Simulation summary

When V5Cr4Co (space group #123) is calculated with DFT-r2SCAN, the log moment slope with log volume is 4.67 and the hydrostatic bulk modulus is 153 GPa.